Simulation summary

Compound; Symmetry; Case; Functional; Remark; Result
NaYP2O7; P2_1; -; DFT (r2SCAN); -; calculated E_g 6.15 eV
CuMoTeO6; P2_12_12; T/K = 300; r²SCAN+rVV10; -; "median mean free path of heat carriers 11 nm; median group velocity of heat-carrying phonons 2.2 km/s; median τ_ph (heat carriers) 5.2 ps"
BaZn2Si2O7; Cmcm; electron transport; r²SCAN+SOC; -; "thermopower at 300 K for a doping level of 1e+18 cm⁻³ -383 μV/K; thermopower at 300 K for a doping level of 1e+19 cm⁻³ -194 μV/K; thermopower at 300 K for a doping level of 1e+20 cm⁻³ -59 μV/K"
LaIr3; R-3m; -; DFT (r2SCAN); "has imaginary modes; without LO-TO splitting"; ω_max(Γ) 221 cm⁻¹
Rh3Pt3B2; Cmcm; inner-shell 3d electrons of Rh atoms, reference: rhodium, in space group 225; DFT (r2SCAN); -; "binding energy with respect to E_F 307.05 eV; core-electron binding energy shift (ΔCEBE) -0.15 eV; initial-state shift -0.27 eV; final-state part of the XPS binding energy shift 0.12 eV"
chalcopyrite InGaP2; -; electron transport; r²SCAN+SOC; -; "thermopower at 900 K for a doping level of 1e+18 cm⁻³ -502 μV/K; thermopower at 900 K for a doping level of 1e+19 cm⁻³ -332 μV/K; thermopower at 900 K for a doping level of 1e+20 cm⁻³ -236 μV/K; thermopower at 900 K for a doping level of 1e+21 cm⁻³ -125 μV/K"
BeZnSi2P4; I-4; -; HSE06+SOC; -; "S_a (undoped, 900 K) -148 μV/K; intrinsic c-axis thermopower at 900 K -152 μV/K"
Zr2N2S; P-3m1; at 600 K; DFT (r2SCAN); -; "lattice thermal conductivity κ_L 7.5 W m⁻¹ K⁻¹; isotopically pure lattice thermal conductivity 7.6 W m⁻¹ K⁻¹; lattice thermal conductivity at a crystallite size of 100 nm 5.8 W m⁻¹ K⁻¹; phonon thermal diffusivity D_ph 2.8 mm²/s; C_V/V 2.65 MJ/(m³ K); heat-capacity-weighted anharmonic linewidth-to-frequency ratio in percent 2.2"